crystal, symmetry, method, magnetic moment [Bohr magnetons per atom]
rhombohedral perovskite barium cerate, -, r2SCAN+rVV10, 0.0
MgBe4Te5, I-4m2, r2SCAN+rVV10, 0.0
Ca18ScGa17Se18S27, P3m1, vdW-DF-cx, 0.0
CaAuIn, Pnma, DFT (r2SCAN), 0.0
LuNi2Si2, I4/mmm, DFT (r2SCAN), 0.0
Ti7SiN8, Fm-3m, DFT (r2SCAN), 0.0
NiRh14, P4_2/mnm, DFT (r2SCAN), 0.9
YHf2N3, P6_3mc, DFT (r2SCAN), 0.0
BaCaTi2O6, Fm-3m, DFT (r2SCAN), 0.0
NaAu2Si, Pnma, DFT (r2SCAN), 0.0
GaAlBi2, I-42d, r2SCAN+rVV10, 0.0
Cu2MgV2O8, P-1, r2SCAN+U, 0.0
Pd6S, P-31c, r2SCAN+rVV10, 0.0
Ag16Sn7ReTe8S16, Fmm2, r2SCAN+rVV10, 0.0
γ-calcium orthogermanate, -, hybrid DFT (HSE06), 0.0
Mn3CoSi4, R3, r2SCAN+rVV10, 0.8